Within PBEsol on r2SCAN+rVV10 geometries, the TiN/AlN/TiN stack in short circuit ((0001)-oriented wurtzite film, Ti-terminated (111) electrodes) (8 cation planes thick, rock-salt TiN strained to fit the film, abrupt single-domain model, with 1/3 N added for each outermost cation at its top interface, polarized away from the top interface) (remark: the same calculation in HSE06 missed its lab check) is found to have an n-type SBH (polarization away from the interface) of 2.54 eV, an n-type SBH (polarization into the interface) of 2.09 eV, a hole barrier Φh at the interface with negative bound polarization charge of 1.67 eV and a depth of the valence-band maximum below the electrode Fermi level (P toward the interface) of 2.11 eV.
Within RPBE on r2SCAN+rVV10 geometries, a shorted capacitor of polar (Pca21) Hf0.5Zr0.5O2 (001) between Mo(110) electrodes (8 cation planes thick, ordered alloy, bcc Mo strained to fit the film, single domain, polarization counted from cubic fluorite, with In in place of all the outermost cations and 1/2 O removed for each outermost cation at its top interface, polarized away from the top interface) (remark: the same calculation in HSE06 missed its lab check; an interface reacted) is found to have an n-type SBH (polarization away from the interface) of 3.03 eV, an n-type SBH (polarization into the interface) of 1.24 eV, a hole barrier Φh at the interface with negative bound polarization charge of 1.00 eV and a depth of the valence-band maximum below the electrode Fermi level (P toward the interface) of 2.79 eV.